{"compound": "intermetallic CoRu2Al3", "space_group": "P4/mmm", "method": "r2SCAN", "density of electronic states at ε_F [per eV per atom]": 0.63}
{"compound": "intermetallic Rh3Zn5", "space_group": "I4/mmm", "method": "r2SCAN", "density of electronic states at ε_F [per eV per atom]": 0.24}
{"compound": "Pd5Pt5Cu2", "space_group": "C2/m", "method": "r2SCAN", "density of electronic states at ε_F [per eV per atom]": 1.27}
{"compound": "intermetallic PdAu2Zn4", "space_group": "Cmmm", "method": "r2SCAN", "density of electronic states at ε_F [per eV per atom]": 0.31}
{"compound": "HfCuGe2 (hafnium copper germanide)", "space_group": "P4/nmm", "method": "r2SCAN", "density of electronic states at ε_F [per eV per atom]": 0.36}
{"compound": "Ba6Ir5O16 (barium iridium oxide)", "space_group": "Cmce", "method": "r2SCAN", "density of electronic states at ε_F [per eV per atom]": 0.27}
{"compound": "intermetallic La3Mg", "space_group": "I4/mmm", "method": "r2SCAN", "density of electronic states at ε_F [per eV per atom]": 1.18}
{"compound": "intermetallic Ta14Pt", "space_group": "P4_2/mnm", "method": "r2SCAN", "density of electronic states at ε_F [per eV per atom]": 0.69}
{"compound": "Cs3AgPb2Br9 (cesium silver lead bromide)", "space_group": "P-3m1", "method": "r²SCAN+rVV10", "density of electronic states at ε_F [per eV per atom]": 0.32}
{"compound": "Zr6Rh16Si7", "space_group": "Fm-3m", "method": "r2SCAN", "density of electronic states at ε_F [per eV per atom]": 0.50}
{"compound": "Sr3Zn3Ge2 (strontium zinc germanide)", "space_group": "Cmcm", "method": "r2SCAN", "density of electronic states at ε_F [per eV per atom]": 0.38}
{"compound": "Ca3Ga4Si2 (calcium gallium silicide)", "space_group": "C2/m", "method": "r2SCAN", "density of electronic states at ε_F [per eV per atom]": 0.34}
{"compound": "TiVB", "space_group": "Cmcm", "method": "r2SCAN", "density of electronic states at ε_F [per eV per atom]": 0.75}
{"compound": "VRu3Si2 (vanadium ruthenium silicide)", "space_group": "P4/mmm", "method": "r2SCAN", "density of electronic states at ε_F [per eV per atom]": 0.36}
{"compound": "intermetallic Sr2Au4In2Ga", "space_group": "I4/mmm", "method": "r2SCAN", "density of electronic states at ε_F [per eV per atom]": 0.35}
{"compound": "ZrPt9Sn2", "space_group": "P4/mmm", "method": "r2SCAN", "density of electronic states at ε_F [per eV per atom]": 0.27}
{"compound": "intermetallic LaMgZnGa2", "space_group": "I-4m2", "method": "r2SCAN", "density of electronic states at ε_F [per eV per atom]": 0.28}
{"compound": "intermetallic YZr3Co8", "space_group": "R3m", "method": "r2SCAN", "density of electronic states at ε_F [per eV per atom]": 0.57}
{"compound": "intermetallic ThAu2", "space_group": "P6/mmm", "method": "r2SCAN", "density of electronic states at ε_F [per eV per atom]": 0.53}
{"compound": "intermetallic MgPdCu", "space_group": "Cm", "method": "r2SCAN", "density of electronic states at ε_F [per eV per atom]": 0.23}
{"compound": "intermetallic Mg5Ga2Al", "space_group": "P6_3/mmc", "method": "r2SCAN", "density of electronic states at ε_F [per eV per atom]": 0.27}
{"compound": "V2FeSi (vanadium iron silicide)", "space_group": "Ama2", "method": "r2SCAN", "density of electronic states at ε_F [per eV per atom]": 0.67}
{"compound": "Zr2C", "space_group": "Pnma", "method": "r2SCAN", "density of electronic states at ε_F [per eV per atom]": 0.68}
{"compound": "Sr3Ta2O7 (strontium tantalum oxide)", "space_group": "I4/mmm", "method": "r2SCAN", "density of electronic states at ε_F [per eV per atom]": 0.20}